DFT results

CH₂CNC(ads) on Ru(0001)
functional: rev-vdW-DF2
remark: this method missed its lab check
energy of formation from CH<sub>4</sub>(g), NH<sub>3</sub>(g) and H<sub>2</sub>(g): 3.73 eV

Ir(acac)(CO) adsorbed on Al/Ir-terminated IrAl(110), acac: acetylacetonate
functional: r²SCAN+rVV10//rev-vdW-DF2
remark: the same calculation in rev-vdW-DF2 missed its lab check
reaction energy to form it from solid iridium and gaseous CH<sub>4</sub>, H<sub>2</sub>O and H<sub>2</sub>: 6.49 eV

surface-bound P2 on aluminum-terminated Al<sub>3</sub>Ta(110)
functional: rev-vdW-DF2
remark: this method missed its lab check
energy of formation from PH<sub>3</sub>(g) and H<sub>2</sub>(g): -2.08 eV

fluorine incorporated in place of oxygen in a low-density amorphous InGaZnO<sub>4</sub> network (mass density 5.53 g/cm³), O site, bond lengths before defect formation: 1.86 Å to Ga, 1.96 Å to Zn, 2.11 Å to In, ε<sub>F</sub> at CBM, vs. ½F<sub>2</sub> and ½O<sub>2</sub>
functional: HSE06 (relaxed in HSE06)
remark: a learned potential made the glass; not checked against measurements; one site in one model
formation energy in charge state +1: -0.78 eV